Calculated properties

Calculations on Ga2Mg4Sr (Cmmm) with r2SCAN yield an electrons per atom (filled shells, Ga 4s) of 1.5, a band centre from the Fermi level (filled shells, Ga 4s) of -6.16 eV, an electrons per atom (filled shells, Ga 4p) of 3.3 and a band centre from the Fermi level (filled shells, Ga 4p) of -1.89 eV.
Calculations on TaFr2Br6 (Fm-3m) with r²SCAN+rVV10 yield an electron density of states mass of 4.1 m_e, an effective density of conduction states at 300 K of 2.1e+20 per cm³, a distance to the next conduction band of its spin of 0.00 eV, a distance to the conduction bottom of the other spin of 0.41 eV, a hole mass of 6.4 m_e and a hole density of states mass of 8.8 m_e.
Calculations on Gd2BaSi2S8 (Cc) with r2SCAN yield a volume of 24.2 Å³ per atom.
Calculations on Al4Au3La2Si (P-4m2) with r2SCAN yield an interband ε2 (0.5 eV) of 68, an interband ε2 (0.75 eV) of 44, an interband ε2 (1 eV) of 32, an interband ε2 (1.25 eV) of 18, an interband ε2 (1.5 eV) of 16 and an interband ε2 (2 eV) of 19.
Calculations on Cu2Ag2F5 (Imma) with r²SCAN+U yield a mean Bader charge (Ag) of 0.75 e, a mean Bader charge (Cu) of 1.11 e and a mean Bader charge (F) of -0.74 e.
Calculations on FeCo2Ge (P4/mmm) with r2SCAN yield a resistivity times mean free path along worst axis of 15.0 ×10⁻¹⁶ Ω m² and a spin polarisation of current of 88 %.
With r²SCAN+rVV10, we obtain for Bi3SbTe6 (P21/m) a bulk modulus of 26 GPa.
With r²SCAN+rVV10 shifted to the HSE06 gap, we obtain for In8Te12S3 (C2/c) a refractive index at long wavelengths of 3.33, an electronic permittivity of 11.1, a refractive index at 589 nm of 3.67, a birefringence at long wavelengths of 0.096, a birefringence at 589 nm of 2.061 and an onset of direct absorption at 1 per μm of 1.65 eV.